Relaxed structures from a DFT study of the reaction MoCl5 → MoCl4* + Cl* (dissociative adsorption) on bare Ni(111)

They can include metastable forms and reference structures, such as a clean host or a free molecule. Learned potentials proposed many of the starting structures, and made any amorphous part.

A slab (Ni64, net moment 50.6 μB), relaxed in r2SCAN+rVV10 with the first 32 atoms held:
64
Lattice="9.8011 0 0 -4.9006 8.488 0 0 0 27.5" pbc="T T F"
Ni 0 1.415 6
Ni 2.45 1.415 6
Ni 4.901 1.415 6
Ni 7.351 1.415 6
Ni -1.225 3.537 6
Ni 1.225 3.537 6
Ni 3.675 3.537 6
Ni 6.126 3.537 6
Ni -2.45 5.659 6
Ni 0 5.659 6
Ni 2.45 5.659 6
Ni 4.901 5.659 6
Ni -3.675 7.781 6
Ni -1.225 7.781 6
Ni 1.225 7.781 6
Ni 3.675 7.781 6
Ni 1.225 0.707 8.001
Ni 3.675 0.707 8.001
Ni 6.126 0.707 8.001
Ni 8.576 0.707 8.001
Ni 0 2.829 8.001
Ni 2.45 2.829 8.001
Ni 4.901 2.829 8.001
Ni 7.351 2.829 8.001
Ni -1.225 4.951 8.001
Ni 1.225 4.951 8.001
Ni 3.675 4.951 8.001
Ni 6.126 4.951 8.001
Ni -2.45 7.073 8.001
Ni 0 7.073 8.001
Ni 2.45 7.073 8.001
Ni 4.901 7.073 8.001
Ni -1.219 2.118 9.994
Ni 1.231 2.118 9.993
Ni 3.682 2.118 9.993
Ni 6.132 2.118 9.993
Ni -2.444 4.24 9.993
Ni 0.006 4.24 9.993
Ni 2.457 4.24 9.993
Ni 4.907 4.24 9.993
Ni -3.669 6.362 9.994
Ni -1.219 6.362 9.993
Ni 1.231 6.362 9.993
Ni 3.682 6.362 9.993
Ni -4.894 8.484 9.993
Ni -2.444 8.484 9.993
Ni 0.006 8.484 9.994
Ni 2.457 8.484 9.993
Ni 0.008 1.41 11.978
Ni 2.458 1.41 11.977
Ni 4.908 1.41 11.978
Ni 7.358 1.41 11.977
Ni -1.217 3.532 11.977
Ni 1.233 3.532 11.977
Ni 3.683 3.532 11.977
Ni 6.133 3.532 11.977
Ni -2.443 5.654 11.978
Ni 0.008 5.654 11.977
Ni 2.458 5.654 11.977
Ni 4.908 5.654 11.978
Ni -3.668 7.776 11.977
Ni -1.218 7.776 11.978
Ni 1.233 7.776 11.977
Ni 3.683 7.776 11.977

A slab (Cl5MoNi64, net moment 52.1 μB), relaxed in r2SCAN+rVV10 with the first 32 atoms held:
70
Lattice="9.8011 0 0 -4.9006 8.488 0 0 0 27.5" pbc="T T F"
Ni 0 1.415 6
Ni 2.45 1.415 6
Ni 4.901 1.415 6
Ni 7.351 1.415 6
Ni -1.225 3.537 6
Ni 1.225 3.537 6
Ni 3.675 3.537 6
Ni 6.126 3.537 6
Ni -2.45 5.659 6
Ni 0 5.659 6
Ni 2.45 5.659 6
Ni 4.901 5.659 6
Ni -3.675 7.781 6
Ni -1.225 7.781 6
Ni 1.225 7.781 6
Ni 3.675 7.781 6
Ni 1.225 0.707 8.001
Ni 3.675 0.707 8.001
Ni 6.126 0.707 8.001
Ni 8.576 0.707 8.001
Ni 0 2.829 8.001
Ni 2.45 2.829 8.001
Ni 4.901 2.829 8.001
Ni 7.351 2.829 8.001
Ni -1.225 4.951 8.001
Ni 1.225 4.951 8.001
Ni 3.675 4.951 8.001
Ni 6.126 4.951 8.001
Ni -2.45 7.073 8.001
Ni 0 7.073 8.001
Ni 2.45 7.073 8.001
Ni 4.901 7.073 8.001
Ni 0.006 0.01 10.031
Ni 4.903 0.009 10.033
Ni 7.353 0 9.979
Ni -1.217 2.123 9.985
Ni 1.237 2.115 9.988
Ni 3.679 2.114 9.977
Ni 6.124 2.123 9.987
Ni -0.002 4.244 9.972
Ni 2.435 4.24 10.01
Ni 4.919 4.246 9.961
Ni 7.352 4.224 10.046
Ni -1.217 6.376 10.004
Ni 1.242 6.355 10.018
Ni 3.668 6.356 10
Ni 6.118 6.37 10.01
Ni -2.444 8.478 9.967
Ni 7.364 1.388 11.942
Ni 3.672 3.548 11.866
Ni -0.02 1.403 12.009
Ni 2.469 1.395 11.954
Ni 4.943 1.418 12.03
Ni 1.223 3.537 11.99
Ni 6.127 3.545 12.049
Ni -1.242 3.557 11.99
Ni -2.448 5.654 11.986
Ni -0.004 5.678 11.956
Ni 4.916 5.67 11.966
Ni -3.68 7.77 12.004
Ni -1.21 7.767 12.019
Ni 1.244 7.771 11.976
Ni 3.676 7.785 11.979
Ni 2.466 5.654 12.111
Cl 2.58 0.241 13.948
Cl 0.248 2.859 14.014
Cl 5.303 2.585 14.073
Mo 2.789 2.862 14.083
Cl 2.86 5.308 14.321
Cl 2.819 2.636 16.396

A slab (Cl5MoNi64, net moment 52.2 μB), relaxed in r2SCAN+rVV10 with the first 32 atoms held:
70
Lattice="9.8011 0 0 -4.9006 8.488 0 0 0 27.5" pbc="T T F"
Ni 0 1.415 6
Ni 2.45 1.415 6
Ni 4.901 1.415 6
Ni 7.351 1.415 6
Ni -1.225 3.537 6
Ni 1.225 3.537 6
Ni 3.675 3.537 6
Ni 6.126 3.537 6
Ni -2.45 5.659 6
Ni 0 5.659 6
Ni 2.45 5.659 6
Ni 4.901 5.659 6
Ni -3.675 7.781 6
Ni -1.225 7.781 6
Ni 1.225 7.781 6
Ni 3.675 7.781 6
Ni 1.225 0.707 8.001
Ni 3.675 0.707 8.001
Ni 6.126 0.707 8.001
Ni 8.576 0.707 8.001
Ni 0 2.829 8.001
Ni 2.45 2.829 8.001
Ni 4.901 2.829 8.001
Ni 7.351 2.829 8.001
Ni -1.225 4.951 8.001
Ni 1.225 4.951 8.001
Ni 3.675 4.951 8.001
Ni 6.126 4.951 8.001
Ni -2.45 7.073 8.001
Ni 0 7.073 8.001
Ni 2.45 7.073 8.001
Ni 4.901 7.073 8.001
Ni 2.453 0.007 9.984
Ni 4.915 0.005 9.998
Ni -1.217 2.121 9.985
Ni 1.251 2.12 10.028
Ni 3.682 2.112 9.962
Ni 6.114 2.129 10.046
Ni 0.012 4.236 9.989
Ni 4.913 4.244 9.962
Ni 7.354 4.229 9.998
Ni 2.434 4.254 10.013
Ni 3.69 6.345 10.028
Ni -1.224 6.365 10.001
Ni 1.239 6.36 9.989
Ni 6.121 6.36 9.984
Ni -4.898 8.486 10.006
Ni 2.455 8.483 9.985
Ni 3.676 3.536 11.845
Ni -0.009 1.395 11.985
Ni 2.464 1.398 12.023
Ni 4.908 1.414 12.045
Ni 7.359 1.411 11.978
Ni -1.23 3.531 11.957
Ni 6.13 3.532 12.044
Ni -2.423 5.673 11.96
Ni -0.019 5.67 11.956
Ni 4.921 5.655 12.022
Ni -3.679 7.783 11.958
Ni -1.223 7.751 11.96
Ni 1.229 7.789 11.957
Ni 3.688 7.798 11.986
Ni 1.201 3.526 12.074
Ni 2.446 5.685 12.072
Cl 3.682 1.37 14.039
Cl 5.561 4.616 14.037
Mo 3.09 3.88 14.132
Cl 0.742 3.269 14.279
Cl 2.45 6.22 14.276
Cl 3.469 3.665 16.416

A slab (Cl5MoNi64, net moment 52.2 μB), relaxed in r2SCAN+rVV10 with the first 32 atoms held:
70
Lattice="9.8011 0 0 -4.9006 8.488 0 0 0 27.5" pbc="T T F"
Ni 0 1.415 6
Ni 2.45 1.415 6
Ni 4.901 1.415 6
Ni 7.351 1.415 6
Ni -1.225 3.537 6
Ni 1.225 3.537 6
Ni 3.675 3.537 6
Ni 6.126 3.537 6
Ni -2.45 5.659 6
Ni 0 5.659 6
Ni 2.45 5.659 6
Ni 4.901 5.659 6
Ni -3.675 7.781 6
Ni -1.225 7.781 6
Ni 1.225 7.781 6
Ni 3.675 7.781 6
Ni 1.225 0.707 8.001
Ni 3.675 0.707 8.001
Ni 6.126 0.707 8.001
Ni 8.576 0.707 8.001
Ni 0 2.829 8.001
Ni 2.45 2.829 8.001
Ni 4.901 2.829 8.001
Ni 7.351 2.829 8.001
Ni -1.225 4.951 8.001
Ni 1.225 4.951 8.001
Ni 3.675 4.951 8.001
Ni 6.126 4.951 8.001
Ni -2.45 7.073 8.001
Ni 0 7.073 8.001
Ni 2.45 7.073 8.001
Ni 4.901 7.073 8.001
Ni 0.014 0.001 9.984
Ni 4.889 0.006 10.024
Ni -1.208 2.107 10.021
Ni 1.215 2.128 9.975
Ni 3.692 2.121 9.991
Ni 6.129 2.116 9.986
Ni -2.447 4.242 9.996
Ni 0.022 4.236 10.021
Ni 2.456 4.231 9.984
Ni 4.894 4.232 10.014
Ni -3.668 6.378 10.014
Ni -1.218 6.366 9.985
Ni 1.228 6.365 9.988
Ni 3.681 6.363 9.979
Ni -2.441 8.474 9.991
Ni 2.453 8.487 9.988
Ni 2.465 1.406 11.846
Ni -0.005 1.409 12.037
Ni 7.366 1.411 11.963
Ni -1.225 3.537 11.981
Ni 1.227 3.543 12.037
Ni 6.146 3.548 11.978
Ni 3.676 3.558 12.029
Ni -2.45 5.635 11.978
Ni 0.011 5.647 11.963
Ni 2.458 5.684 11.954
Ni 4.907 5.654 11.962
Ni -3.694 7.77 12.028
Ni 1.249 7.767 11.96
Ni 3.657 7.761 11.954
Ni 4.934 1.422 12.064
Ni -1.216 7.747 12.063
Cl 0.613 0.35 14.033
Cl 2.454 3.529 14.034
Mo 3.084 1.042 14.129
Cl 5.432 1.674 14.265
Cl -1.195 7.177 14.259
Cl 2.735 1.242 16.419

A slab (Cl5MoNi64, net moment 52.3 μB), relaxed in r2SCAN+rVV10 with the first 32 atoms held:
70
Lattice="9.8011 0 0 -4.9006 8.488 0 0 0 27.5" pbc="T T F"
Ni 0 1.415 6
Ni 2.45 1.415 6
Ni 4.901 1.415 6
Ni 7.351 1.415 6
Ni -1.225 3.537 6
Ni 1.225 3.537 6
Ni 3.675 3.537 6
Ni 6.126 3.537 6
Ni -2.45 5.659 6
Ni 0 5.659 6
Ni 2.45 5.659 6
Ni 4.901 5.659 6
Ni -3.675 7.781 6
Ni -1.225 7.781 6
Ni 1.225 7.781 6
Ni 3.675 7.781 6
Ni 1.225 0.707 8.001
Ni 3.675 0.707 8.001
Ni 6.126 0.707 8.001
Ni 8.576 0.707 8.001
Ni 0 2.829 8.001
Ni 2.45 2.829 8.001
Ni 4.901 2.829 8.001
Ni 7.351 2.829 8.001
Ni -1.225 4.951 8.001
Ni 1.225 4.951 8.001
Ni 3.675 4.951 8.001
Ni 6.126 4.951 8.001
Ni -2.45 7.073 8.001
Ni 0 7.073 8.001
Ni 2.45 7.073 8.001
Ni 4.901 7.073 8.001
Ni 0.009 -0.001 9.985
Ni 7.35 0.001 9.987
Ni 1.216 2.122 9.961
Ni 3.698 2.117 10.011
Ni 6.135 2.121 9.972
Ni 8.583 2.101 10.046
Ni 0.017 4.247 10.01
Ni 2.466 4.233 9.999
Ni 4.893 4.232 10.019
Ni -2.45 4.253 10.004
Ni -3.67 6.373 10.033
Ni -1.223 6.356 9.967
Ni 1.227 6.376 10.031
Ni 3.682 6.365 9.979
Ni -2.446 8.479 9.977
Ni -0.004 8.48 9.988
Ni 2.465 1.423 11.866
Ni 3.672 7.752 11.943
Ni 0.009 1.421 12.047
Ni 4.915 1.414 11.99
Ni 7.379 1.434 11.99
Ni -1.218 3.532 11.986
Ni 1.22 3.547 11.966
Ni 6.14 3.555 11.957
Ni -2.455 5.644 12.021
Ni 0.015 5.646 12.001
Ni 4.89 5.648 11.978
Ni 2.459 5.661 11.978
Ni -3.708 7.782 12.027
Ni -1.234 7.759 11.955
Ni 1.254 7.769 12.01
Ni 3.67 3.53 12.112
Cl 5.887 0.737 14.018
Cl -1.353 6.612 13.952
Cl 0.833 0.465 14.07
Mo 3.347 0.742 14.091
Cl 3.275 3.189 14.323
Cl 3.311 0.519 16.404

A slab (Cl5MoNi64, net moment 52.6 μB), relaxed in r2SCAN+rVV10 with the first 32 atoms held:
70
Lattice="9.8011 0 0 -4.9006 8.488 0 0 0 27.5" pbc="T T F"
Ni 0 1.415 6
Ni 2.45 1.415 6
Ni 4.901 1.415 6
Ni 7.351 1.415 6
Ni -1.225 3.537 6
Ni 1.225 3.537 6
Ni 3.675 3.537 6
Ni 6.126 3.537 6
Ni -2.45 5.659 6
Ni 0 5.659 6
Ni 2.45 5.659 6
Ni 4.901 5.659 6
Ni -3.675 7.781 6
Ni -1.225 7.781 6
Ni 1.225 7.781 6
Ni 3.675 7.781 6
Ni 1.225 0.707 8.001
Ni 3.675 0.707 8.001
Ni 6.126 0.707 8.001
Ni 8.576 0.707 8.001
Ni 0 2.829 8.001
Ni 2.45 2.829 8.001
Ni 4.901 2.829 8.001
Ni 7.351 2.829 8.001
Ni -1.225 4.951 8.001
Ni 1.225 4.951 8.001
Ni 3.675 4.951 8.001
Ni 6.126 4.951 8.001
Ni -2.45 7.073 8.001
Ni 0 7.073 8.001
Ni 2.45 7.073 8.001
Ni 4.901 7.073 8.001
Ni 0.001 8.465 9.95
Ni 0.004 0.026 10.034
Ni 2.459 -0.001 9.981
Ni 7.337 0.005 10.046
Ni 1.228 2.123 10.007
Ni 3.649 2.134 9.984
Ni 6.148 2.123 9.958
Ni 8.57 2.114 10.022
Ni -2.437 4.227 10.016
Ni 0.009 4.248 10.006
Ni 2.454 4.229 10.037
Ni 4.895 4.232 10.005
Ni -3.678 6.374 9.993
Ni -1.217 6.36 9.976
Ni 1.236 6.36 9.989
Ni 3.677 6.37 9.984
Ni 4.908 1.407 11.796
Ni -1.237 7.754 11.937
Ni -0.014 1.4 12.018
Ni 2.465 1.378 12.025
Ni 6.141 3.545 11.962
Ni -1.24 3.569 12.015
Ni 1.271 3.564 11.997
Ni -2.467 5.652 11.95
Ni 0.002 5.676 11.994
Ni 2.497 5.657 11.955
Ni 4.912 5.666 11.977
Ni -3.678 7.761 12.014
Ni 1.232 7.751 12.043
Ni 3.689 7.768 11.981
Ni 7.317 1.401 12.13
Ni 3.708 3.529 12.127
Cl 0.078 2.974 13.792
Mo 4.719 0.996 13.997
Cl 2.337 0.306 14.135
Cl 0.478 7.068 14.145
Cl 4.034 3.302 14.415
Cl 7.026 1.516 14.454

A slab (Cl5MoNi64, net moment 52.3 μB), relaxed in r2SCAN+rVV10 with the first 32 atoms held:
70
Lattice="9.8011 0 0 -4.9006 8.488 0 0 0 27.5" pbc="T T F"
Ni 0 1.415 6
Ni 2.45 1.415 6
Ni 4.901 1.415 6
Ni 7.351 1.415 6
Ni -1.225 3.537 6
Ni 1.225 3.537 6
Ni 3.675 3.537 6
Ni 6.126 3.537 6
Ni -2.45 5.659 6
Ni 0 5.659 6
Ni 2.45 5.659 6
Ni 4.901 5.659 6
Ni -3.675 7.781 6
Ni -1.225 7.781 6
Ni 1.225 7.781 6
Ni 3.675 7.781 6
Ni 1.225 0.707 8.001
Ni 3.675 0.707 8.001
Ni 6.126 0.707 8.001
Ni 8.576 0.707 8.001
Ni 0 2.829 8.001
Ni 2.45 2.829 8.001
Ni 4.901 2.829 8.001
Ni 7.351 2.829 8.001
Ni -1.225 4.951 8.001
Ni 1.225 4.951 8.001
Ni 3.675 4.951 8.001
Ni 6.126 4.951 8.001
Ni -2.45 7.073 8.001
Ni 0 7.073 8.001
Ni 2.45 7.073 8.001
Ni 4.901 7.073 8.001
Ni 2.435 0.016 9.934
Ni 4.927 0.013 9.973
Ni 9.799 0 9.975
Ni -1.22 2.118 10.013
Ni 1.225 2.133 9.995
Ni 3.67 2.103 10.045
Ni 6.11 2.119 10.014
Ni 2.453 4.235 9.976
Ni 4.897 4.231 9.993
Ni -2.455 4.256 10.011
Ni 0.009 4.253 10.032
Ni -1.22 6.332 9.967
Ni -3.665 6.38 10.037
Ni 1.231 6.362 10.013
Ni 3.672 6.362 9.991
Ni 2.433 8.478 10.018
Ni -1.238 7.782 11.767
Ni -0.044 1.431 11.983
Ni 2.436 1.402 11.992
Ni 7.353 1.418 11.987
Ni -1.239 3.527 11.988
Ni 3.705 3.531 11.992
Ni 6.139 3.533 11.971
Ni 1.213 3.55 12.002
Ni 2.496 5.643 11.994
Ni -0.006 5.663 12.029
Ni 4.918 5.665 11.956
Ni -3.704 7.784 12.005
Ni 3.664 7.781 11.952
Ni 4.905 1.414 12.144
Ni -2.462 5.658 12.141
Ni 1.246 7.765 12.059
Cl 2.532 4.119 13.818
Cl 1.32 0.623 14.047
Mo -1.4 7.907 13.975
Cl 0.711 6.74 14.16
Cl 4.744 1.428 14.454
Cl -2.541 5.823 14.453

A slab (Cl5MoNi64, net moment 52 μB), relaxed in r2SCAN+rVV10 with the first 32 atoms held:
70
Lattice="9.8011 0 0 -4.9006 8.488 0 0 0 27.5" pbc="T T F"
Ni 0 1.415 6
Ni 2.45 1.415 6
Ni 4.901 1.415 6
Ni 7.351 1.415 6
Ni -1.225 3.537 6
Ni 1.225 3.537 6
Ni 3.675 3.537 6
Ni 6.126 3.537 6
Ni -2.45 5.659 6
Ni 0 5.659 6
Ni 2.45 5.659 6
Ni 4.901 5.659 6
Ni -3.675 7.781 6
Ni -1.225 7.781 6
Ni 1.225 7.781 6
Ni 3.675 7.781 6
Ni 1.225 0.707 8.001
Ni 3.675 0.707 8.001
Ni 6.126 0.707 8.001
Ni 8.576 0.707 8.001
Ni 0 2.829 8.001
Ni 2.45 2.829 8.001
Ni 4.901 2.829 8.001
Ni 7.351 2.829 8.001
Ni -1.225 4.951 8.001
Ni 1.225 4.951 8.001
Ni 3.675 4.951 8.001
Ni 6.126 4.951 8.001
Ni -2.45 7.073 8.001
Ni 0 7.073 8.001
Ni 2.45 7.073 8.001
Ni 4.901 7.073 8.001
Ni 0.003 8.466 9.937
Ni 0.004 0.036 10.026
Ni 2.475 0.002 10.042
Ni 7.332 0.002 10.041
Ni 1.235 2.116 10.026
Ni 3.649 2.134 9.974
Ni 6.158 2.135 9.972
Ni 8.571 2.115 10.025
Ni 0.003 4.243 10.003
Ni 2.454 4.223 10.034
Ni 4.903 4.234 9.991
Ni 7.353 4.224 10.033
Ni -3.674 6.372 9.975
Ni -1.225 6.358 9.972
Ni 1.23 6.359 9.971
Ni 3.68 6.372 9.975
Ni 4.906 1.4 11.765
Ni -2.479 5.666 11.944
Ni 2.486 5.667 11.943
Ni 0.003 1.399 12.036
Ni -1.26 3.566 12.007
Ni 1.268 3.566 12.009
Ni 3.686 3.557 12.049
Ni 6.123 3.557 12.048
Ni 0.005 5.657 11.957
Ni 4.904 5.697 11.95
Ni -1.234 7.749 12.005
Ni -3.685 7.769 11.983
Ni 1.244 7.75 12.001
Ni 3.692 7.769 11.983
Ni 2.478 1.374 12.145
Ni 7.33 1.376 12.145
Cl 0 3.056 13.79
Mo 4.898 1.176 13.957
Cl -0.005 7.164 14.034
Cl 4.901 3.641 14.143
Cl 2.577 1.141 14.495
Cl 7.22 1.139 14.496

A slab (Cl5MoNi64, net moment 52.3 μB), relaxed in r2SCAN+rVV10 with the first 32 atoms held:
70
Lattice="9.8011 0 0 -4.9006 8.488 0 0 0 27.5" pbc="T T F"
Ni 0 1.415 6
Ni 2.45 1.415 6
Ni 4.901 1.415 6
Ni 7.351 1.415 6
Ni -1.225 3.537 6
Ni 1.225 3.537 6
Ni 3.675 3.537 6
Ni 6.126 3.537 6
Ni -2.45 5.659 6
Ni 0 5.659 6
Ni 2.45 5.659 6
Ni 4.901 5.659 6
Ni -3.675 7.781 6
Ni -1.225 7.781 6
Ni 1.225 7.781 6
Ni 3.675 7.781 6
Ni 1.225 0.707 8.001
Ni 3.675 0.707 8.001
Ni 6.126 0.707 8.001
Ni 8.576 0.707 8.001
Ni 0 2.829 8.001
Ni 2.45 2.829 8.001
Ni 4.901 2.829 8.001
Ni 7.351 2.829 8.001
Ni -1.225 4.951 8.001
Ni 1.225 4.951 8.001
Ni 3.675 4.951 8.001
Ni 6.126 4.951 8.001
Ni -2.45 7.073 8.001
Ni 0 7.073 8.001
Ni 2.45 7.073 8.001
Ni 4.901 7.073 8.001
Ni 0.006 0 9.977
Ni 2.456 0.007 9.984
Ni 4.895 0.004 9.994
Ni 7.354 0.013 10.017
Ni -1.211 2.114 10.018
Ni 1.237 2.119 9.983
Ni 6.126 2.095 9.962
Ni -0.011 4.228 10.021
Ni 2.453 4.234 9.992
Ni -2.433 4.252 9.971
Ni 4.88 4.252 9.96
Ni -3.672 6.379 10.017
Ni -1.242 6.361 10.022
Ni 1.227 6.365 10.002
Ni 3.689 6.359 10.014
Ni 3.681 2.123 10.058
Ni 6.1 3.522 11.785
Ni 0.005 1.415 11.98
Ni 2.473 1.426 11.995
Ni 7.375 1.409 12.032
Ni 1.208 3.571 11.952
Ni 0.003 5.658 11.991
Ni 2.433 5.674 11.988
Ni 4.907 5.678 12.023
Ni -1.203 7.744 11.954
Ni -3.672 7.777 11.983
Ni 1.231 7.755 11.988
Ni 3.65 7.763 11.956
Ni 4.906 1.376 12.094
Ni -1.228 3.534 12.054
Ni 3.649 3.559 12.088
Ni -2.455 5.652 12.063
Cl 1.245 0.713 13.797
Mo 5.654 3.258 13.991
Cl 8.011 2.571 14.173
Cl 6.297 5.622 14.201
Cl 5.011 0.943 14.348
Cl 3.335 3.906 14.341
